DFT (r2SCAN) run on an extra Ag atom in amorphous Zr2Al2O7, charge +2, mean over cells' lowest sites (remark: a learned potential made the glass) finished: atoms-in-molecules (AIM) charge on Ag = 0.92 e, spin moment of the whole cell (N↑ − N↓) = 1 μB
rev-vdW-DF2 run on surface reaction SiH3Cl* → SiH2Cl* + H* on the silicon-terminated (111) face of C54-phase TiSi2 at an initial C6H6 coverage of 1.7 per nm², surface cell area 1.82 nm² (remark: not checked against measurements; a pose with a barely broken bond is lower; an adsorbed state may be short-lived) finished: surface reaction energy ΔE, each adsorbate in its own cell = -0.50 eV
HSE06 ΔSCF on r2SCAN+rVV10 geometries run on bare, unpassivated (001) surface of the monoclinic polymorph of HfO2, C atom (bonded to 3 H and In, and to Hf of the surface) of intact adsorbed InMe3, adsorbate coverage of 0.95 per nm² (remark: not checked against measurements; the surface is metastable, as it has a lower form) finished: C 1s core-electron binding energy shift (ΔCEBE) from C attached to 3 H and one In in gaseous Me3In = -0.38 eV
CCSD(T)//ωB97X-D3(BJ) run on gas-phase ion-pair dissociation e⁻ + TaClBr4 → TaClBr3⁺ + Br⁻ + e⁻ (remark: not checked against measurements) finished: thermodynamic energy threshold E_thr at 0 K = 6.50 eV
DFT (r2SCAN) run on P vacancy (V_P) near the heterojunction of pseudomorphic In0.5Ga0.5P with GaAs(001), 6.3 Å into In0.5Ga0.5P from interface 1, local environment 2 Ga + 2 In (remark: one site in one model; the same calculation in HSE06 missed its lab check) finished: ε(+1/-1) − E_VBM, GaAs = 0.58 eV
RPBE//r2SCAN+rVV10 run on H-covered 4H-SiC(0001) with bilayer steps, apart from the reacting sites, reaction CH3Cl(g) → CH3* + Cl* (dissociative adsorption) at two neighbouring atoms of a step's edge (bare C and bare C), 2.62 nm² surface cell (remark: r2SCAN+rVV10 missed its lab check on barriers; a higher saddle may lie on the way; a spin crossing wasn't calculated; its electronic state is in doubt) finished: activation energy with respect to the adsorbed reactant = 1.44 eV, overall energy barrier (largest rise from any state to a later one) = 1.59 eV
CCSD(T)//ωB97X-D3(BJ) run on bimolecular gas-phase exchange GeH4 + Al(CH3)2Cl → GeH3Cl + AlH(CH3)2 (remark: not checked against measurements; the saddle lies below the separated products; its basis overbinds saddles with such heavy atoms, so the barrier is probably too low) finished: enthalpy barrier at 298 K with respect to the free reactants on the singlet potential energy surface = 105.9 kJ mol⁻¹
rev-vdW-DF2//r2SCAN+rVV10 run on CO on GaN(10-10) capped by one F per surface Ga and one H per surface N, 1.01 intact molecules per nm² (remark: not checked against measurements) finished: E_ads (negative for stable adsorption) = -0.24 eV
DFT (r2SCAN) run on NbN (No. 187), Sc on the Nb site (remark: not checked against measurements) finished: dissolution energy of Sc with elemental bulk Sc and Nb as reference states = -0.08 eV
HSE06 ΔSCF on r2SCAN geometries run on amorphous oxide with a metal composition of In:Ga:Zn = 10:1:1, In atom (neighbours O at 2.05, 2.13, 2.15, 2.28 and 2.29 Å; H at 1.92 Å; nearest metal In at 3.19 Å; 1.92 Å from the defect) at interstitial H (charge -1; as H on metal; nearest metals In at 1.9 Å, In at 2.1 Å, Ga at 2.3 Å, Ga at 2.6 Å and In at 2.8 Å) (remark: not checked against measurements; a learned potential made the glass; usually not the lowest form at this charge; without the cell's charged background, about 0.2 eV higher per unit of positive charge) finished: In 3d core-level shift (CLS) from the mean In binding energy in the pristine film = -0.42 eV
HSE06-D3(BJ)//r2SCAN+rVV10 run on otherwise saturated H/Si(111) surface, reaction Br* + H* → HBr(g) (recombinative desorption) at two neighbouring top atoms (Si-Br and Si-H), 1.15 nm² supercell (remark: its electronic state is in doubt; its k-points omit Γ, so the gap may be too wide; the saddle covers only part of the step) finished: calculated thin-slab E_g at the TS including surface states = 0.57 eV
PBE0-D3(BJ)/SMD//B3LYP-D4 run on the aqueous cleavage of the Zn-O bond of Zn(OH)(H2O)2-OIn(OH)2(H2O) (a cluster model of an oxide of In, Ga, Zn or Sn, such as IGZO or ITO) by oxalic acid, 3 further explicit waters, etchant at 1 mol/L, a path on which the metal first binds the new group (remark: this method missed its lab check; the change with temperature is unreliable; the metal has fewer neighbors than in many solids, so may react far more easily than its film; the metal may hold too few waters; ωB97M-V's barriers on metals are below measured ones; forms with a further bridge, which can be much lower, were left out) finished: log10 of the per-bond transition state theory rate in s⁻¹ at 80 °C in 1 M etchant = 8.1